{"formula": "KTaN2", "sg": "I-42d", "xc": "r2SCAN", "atomic volume [Å^3/atom]": 18.4}
{"formula": "NaNi2AlO6", "sg": "P1", "xc": "r2SCAN+U+rVV10", "atomic volume [Å^3/atom]": 11.0}
{"formula": "Ba4Pd2ZrO8", "sg": "Immm", "xc": "HSE06", "net magnetic moment μ [Bohr magnetons per atom]": 0.00}
{"formula": "MgNiIr5CdB2(130) slab", "sg": "Cmmm", "case": "spin-unpolarized", "xc": "r2SCAN+U", "surface energy γ [J/m²]": 2.00}
{"formula": "Ag8As", "sg": "I4/mmm", "xc": "r2SCAN", "atomic volume [Å^3/atom]": 17.5}
{"formula": "Rb2PaTaO6", "sg": "P63/mmc", "xc": "derived from HSE06, and from the study of self-trapping (r2SCAN, with the carrier's self-interaction removed), with any spin-orbit correction", "theoretical Eg (incl. any SOC shift) − small electron polaron level depth [eV]": 2.48}
{"formula": "Ta2Fe3AlSb", "sg": "Pnma", "xc": "r2SCAN", "net magnetic moment μ [Bohr magnetons per atom]": 0.00}
{"formula": "HoNi4Zn", "sg": "F-43m", "xc": "r2SCAN", "shear modulus [GPa]": 61, "Young's modulus [GPa]": 163}
{"formula": "Zr8In", "sg": "I4/mmm", "case": "face: (0 0 1)", "xc": "r2SCAN", "proportion of the equilibrium crystal habit covered by {001} faces [%]": 12}
{"formula": "Ca4Y4Mn3SnNb4O24", "sg": "P1", "xc": "r2SCAN", "net magnetic moment μ [Bohr magnetons per atom]": 0.00}
{"formula": "Si7C7F", "sg": "P-3m1", "xc": "HSE06", "theoretical energy gap [eV]": 2.23}
{"formula": "ordered HfGeTe0.5Se0.5", "sg": "P4mm", "xc": "r2SCAN+rVV10", "net magnetic moment μ [Bohr magnetons per atom]": 0.00}
{"formula": "GdRh3(10-14) slab", "sg": "R-3m", "xc": "r2SCAN", "work function φ [eV]": 3.38}
{"formula": "Ni5Nb3O12", "sg": "R3", "xc": "r2SCAN+U", "remark": "the magnetic order is undecided", "highest magnetic moment on any atom [μB]": 1.68, "μ_0M_s [T]": 0.05, "energy of the lowest non-ferromagnetic order relative to the ferromagnetic state [meV per magnetic atom]": -3}
{"formula": "BeCdSn2P4", "sg": "I-4", "xc": "r2SCAN", "net magnetic moment μ [Bohr magnetons per atom]": 0.00}
{"formula": "Mo2GaN(10-11) slab", "sg": "P63/mmc", "xc": "PBEsol", "work function φ [eV]": 4.65}
{"formula": "Nb3Ni2Si", "sg": "Cmcm", "xc": "r2SCAN", "calculated density [g cm⁻³]": 7.91, "decomposition energy ΔEd (compound minus competing phases) [meV/atom]": 128, "atomisation energy per atom [eV per atom]": 5.88, "total density of states (TDOS) at EF [per eV per atom]": 1.03}
{"formula": "AgZn2InS4", "sg": "I-42m", "xc": "r2SCAN", "atomic volume [Å^3/atom]": 21.9}
{"formula": "Li10Sr5Ge4SiO20", "sg": "I-4", "xc": "r2SCAN", "E_f [eV per atom]": -2.52}
{"formula": "scandium sesquisulfide", "sg": "P21/m", "xc": "r2SCAN+rVV10", "atomic volume [Å^3/atom]": 21.1}
{"formula": "Cs2AgYF6(110) slab", "sg": "Fm-3m", "case": "against: InP", "xc": "band alignment (HSE06, as a correction to r2SCAN+rVV10)", "remark": "about 1.4 eV more on a face of like energy", "E_CBM − E_CBM(InP) for the most stable facet in HSE06 [eV]": 2.48}
{"formula": "NaCdInI2Br2", "sg": "Pnma", "xc": "r2SCAN", "calculated density [g cm⁻³]": 4.65, "decomposition energy ΔEd (compound minus competing phases) [meV/atom]": 27, "atomisation energy per atom [eV per atom]": 2.42}
{"formula": "Ni2GaSi3", "sg": "P-4m2", "xc": "r2SCAN", "shear modulus [GPa]": 76, "Young's modulus [GPa]": 197}
{"formula": "CaFe2O4-type BaLa2O4", "case": "ion: Cu, by: interstitial, directions: 1", "xc": "a learned potential (on structures that it relaxed and DFT didn't)", "lowest barrier to long-range interstitial Cu migration from a machine-learned interatomic potential [eV]": 1.17}